Within DFT-r2SCAN, intermetallic NbAg₅ [P4/mmm] (keeping the ZrAg₅ lattice) is found to have a reflectivity R(λ = 589 nm) of 67.36 %, a n(589 nm) of 1.784, an optical extinction coefficient at a wavelength of 589 nm of 3.757, a n(193 nm) of 1.135 and an optical extinction coefficient at a wavelength of 193 nm of 1.486.